Computed values

compound  case  method  remark  result
polar orthorhombic (Pca21) ZrO2 with Ba on 3.12% of the cation sites and compensating vacancies on 1.56% of the O sites  (111) film at -1% biaxial strain, one quasi-random Zr31BaO63 cell, single domain, axis 1 the long one and 3 along the polarization as counted from fluorite  LDA  not checked against measurements  d$_{33}$,f along the film normal -3.25 pm/V
Y-doped wurtzite Al$_{0.67}$Sc$_{0.33}$N with Y on 16.7% of cation sites  (0001) film, -1% biaxial strain, one Al$_{24}$Sc$_{16}$Y$_8$N$_{48}$ SQS, single-domain  LDA  the same calculation in r2SCAN+rVV10 missed its lab check  d$_{33}$,f along the film normal 18.29 pm/V
lutetium-doped Hf$_{0.5}$Zr$_{0.5}$O$_2$ in the polar Pca2_1 phase, Lu on 6.25% of cation sites with compensating V_O on 1.56% of O sites  biaxially strained (-2%) (111) film, one Hf$_{15}$Zr$_{15}$Lu$_2$O$_{63}$ special quasi-random supercell, monodomain state, direction 1 the long axis and direction 3 the polar axis, with P measured from fluorite  r2SCAN+rVV10  not checked against measurements  d$_{33}$,f along the film normal -3.02 pm/V
Sc-doped wurtzite AlN with Sc on 41.7% of cation sites  (0001) film, +3% biaxial strain, one Al$_{28}$Sc$_{20}$N$_{48}$ SQS, single-domain  PBEsol  not checked against measurements; functionals disagree widely  d$_{33}$,f along the film normal 154.36 pm/V
HfO$_2$ (polar orthorhombic, Pca2_1) co-doped with Al on 12.5% and Ti on 6.25% of cation sites, with charge-compensating vacancies on 3.12% of the O sublattice  unstressed, one Hf$_{26}$Al$_4$Ti$_2$O$_{62}$ special quasi-random structure, single-domain, long axis labelled 1, positive 3 along the polarization relative to the fluorite parent phase  LDA  not checked against measurements  d33,f (clamped film, along c) -8.65 pm/V
lanthanum-doped ZrO$_2$ in the polar Pca2_1 phase, La on 12.5% of cation sites with compensating V_O on 3.12% of O sites  biaxially strained (+2%) (001) film, one Zr$_{28}$La$_4$O$_{62}$ special quasi-random supercell, monodomain state, direction 1 the long axis and direction 3 the polar axis, with P measured from fluorite  PBEsol  not checked against measurements; the polar phase is strongly distorted  d$_{33}$,f along the film normal -3.00 pm/V
polar orthorhombic (Pca21) Hf0.5Zr0.5O2 with Mg on 3.12% of the cation sites and compensating vacancies on 1.56% of the O sites  (111) film at +3% biaxial strain, one quasi-random Zr16Hf15MgO63 cell, single domain, axis 1 the long one and 3 along the polarization as counted from fluorite  PBEsol  not checked against measurements  d$_{33}$,f along the film normal 5.06 pm/V
Sc-doped wurtzite GaN with Sc on 25% of cation sites  (0001) film, +1% biaxial strain, one Ga$_{36}$Sc$_{12}$N$_{48}$ SQS, single-domain  PBEsol  the same calculation in r2SCAN+rVV10 missed its lab check  d$_{33}$,f along the film normal 7.55 pm/V
polar orthorhombic (Pca21) ZrO2 with Mg on 3.12% of the cation sites and compensating vacancies on 1.56% of the O sites  (001) film at 0% biaxial strain, one quasi-random Zr31MgO63 cell, single domain, axis 1 the long one and 3 along the polarization as counted from fluorite  r2SCAN+rVV10  not checked against measurements  d$_{33}$,f along the film normal -3.93 pm/V
wurtzite AlN with Ca on 16.7% of the cation sites and Hf on 16.7% of the cation sites  (0001) film at +2% biaxial strain, one quasi-random Al32Ca8Hf8N48 cell, single domain  LDA  the same calculation in r2SCAN+rVV10 missed its lab check  d$_{33}$,f along the film normal 14.93 pm/V
In-doped wurtzite AlN with In on 16.7% of cation sites  (0001) film, -2% biaxial strain, one Al$_{40}$In$_8$N$_{48}$ SQS, single-domain  PBEsol  the same calculation in r2SCAN+rVV10 missed its lab check  d$_{33}$,f along the film normal 2.78 pm/V
B-doped wurtzite Al$_{0.67}$Sc$_{0.33}$N with B on 8.33% of cation sites  (0001) film, +3% biaxial strain, one Al$_{28}$Sc$_{16}$B$_4$N$_{48}$ SQS, single-domain  r²SCAN  the same calculation in r2SCAN+rVV10 missed its lab check; functionals disagree widely  d$_{33}$,f along the film normal 21.90 pm/V
HfO$_2$ in space group Pca2₁ (No. 29)  single-domain (111) epitaxial film at +3% in-plane biaxial strain, 1 ∥ long axis, 3 ∥ polarization defined relative to the fluorite phase  LDA  not checked against measurements  d$_{33}$,f along the film normal 0.24 pm/V
polar orthorhombic Hf$_{0.5}$Zr$_{0.5}$O$_2$ (space group 29) with a cation-site Ti fraction of 12.5%  biaxially strained (0%) (001) film, one Hf$_{14}$Zr$_{14}$Ti$_4$O$_{64}$ special quasi-random supercell, monodomain state, direction 1 the long axis and direction 3 the polar axis, with P measured from fluorite  r2SCAN+rVV10  not checked against measurements  d$_{33}$,f along the film normal -6.26 pm/V
wurtzite-structure AlN containing 16.7 at.% calcium and 16.7 at.% zirconium relative to total cations  (0001) film, 0% biaxial strain, one Al$_{32}$Ca$_8$Zr$_8$N$_{48}$ SQS, single-domain  r²SCAN  the same calculation in r2SCAN+rVV10 missed its lab check  d$_{33}$,f along the film normal 7.58 pm/V
polar orthorhombic HfO$_2$ (space group 29) with a cation-site Si fraction of 6.25%  biaxially strained (-1%) (001) film, one Hf$_{30}$Si$_2$O$_{64}$ special quasi-random supercell, monodomain state, direction 1 the long axis and direction 3 the polar axis, with P measured from fluorite  PBEsol  not checked against measurements  d$_{33}$,f along the film normal -3.88 pm/V
wurtzite AlN with Ca on 8.33% of the cation sites and Si on 8.33% of the cation sites  (0001) film at -2% biaxial strain, one quasi-random Al40Ca4Si4N48 cell, single domain  LDA  the same calculation in r2SCAN+rVV10 missed its lab check  d$_{33}$,f along the film normal 3.41 pm/V
beryllium-doped HfO$_2$ in the polar Pca2_1 phase, Be on 3.12% of cation sites with compensating V_O on 1.56% of O sites  biaxially strained (0%) (111) film, one Hf$_{31}$BeO$_{63}$ special quasi-random supercell, monodomain state, direction 1 the long axis and direction 3 the polar axis, with P measured from fluorite  PBEsol  not checked against measurements  d$_{33}$,f along the film normal -1.56 pm/V
polar orthorhombic (Pca21) Hf0.5Zr0.5O2 with V on 12.5% of the cation sites and N on 6.25% of the anion sites  stress-free, one quasi-random Hf14Zr14V4O60N4 cell, single domain, axis 1 the long one and 3 along the polarization as counted from fluorite  PBEsol  not checked against measurements  d33,f (clamped film, along c) -5.86 pm/V
polar orthorhombic (Pca21) HfO$_2$ with Ba on 6.25% of the cation sites and Mo on 6.25% of the cation sites  unstressed, one Hf$_{28}$Ba$_2$Mo$_2$O$_{64}$ special quasi-random structure, single-domain, long axis labelled 1, positive 3 along the polarization relative to the fluorite parent phase  r2SCAN+rVV10  not checked against measurements  d33,f (clamped film, along c) -6.95 pm/V
polar orthorhombic (Pca21) HfO2 with La on 6.25% of the cation sites and Ta on 6.25% of the cation sites  (001) film at 0% biaxial strain, one quasi-random Hf28La2Ta2O64 cell, single domain, axis 1 the long one and 3 along the polarization as counted from fluorite  PBEsol  not checked against measurements  d$_{33}$,f along the film normal -4.09 pm/V
Ga-doped wurtzite Al$_{0.75}$Sc$_{0.25}$N with Ga on 16.7% of cation sites  (0001) film, -3% biaxial strain, one Al$_{28}$Sc$_{12}$Ga$_8$N$_{48}$ SQS, single-domain  r²SCAN  the same calculation in r2SCAN+rVV10 missed its lab check  d$_{33}$,f along the film normal 3.37 pm/V
magnesium-doped HfO$_2$ in the polar Pca2_1 phase, Mg on 3.12% of cation sites with compensating V_O on 1.56% of O sites  biaxially strained (-2%) (001) film, one Hf$_{31}$MgO$_{63}$ special quasi-random supercell, monodomain state, direction 1 the long axis and direction 3 the polar axis, with P measured from fluorite  r2SCAN+rVV10  not checked against measurements  d$_{33}$,f along the film normal -1.47 pm/V
Gd-doped wurtzite AlN with Gd on 33.3% of cation sites  (0001) film, -3% biaxial strain, one Al$_{32}$Gd$_{16}$N$_{48}$ SQS, single-domain  LDA  the same calculation in r2SCAN+rVV10 missed its lab check  d$_{33}$,f along the film normal 3.97 pm/V